H-decorated O vacancy near the interface of amorphous SiO$_2$ on amorphous InGaZnO$_4$ (interface model 2), 3.4 Å into the a-InGaZnO$_4$ from interface 2 | TASK (remark: one site in one model; the passivant doesn't stay bonded at the defect; includes a wider rearrangement of the stack; its depth differs with its charge; the same calculation in HSE06 missed its lab check) | +3/+1 trap level above the valence band edge of amorphous InGaZnO$_4$ 1.28 eV
defect complex of C_O and F near the interface of amorphous Al$_2$O$_3$ on amorphous InGaZnO$_4$, 2.8 Å into the a-InGaZnO$_4$ from interface 1 | HISS (remark: one site in one model; includes a wider rearrangement of the stack; an unsure charge correction; the same calculation in HSE06 missed its lab check) | +4/+3 trap level above the valence band edge of amorphous InGaZnO$_4$ 1.38 eV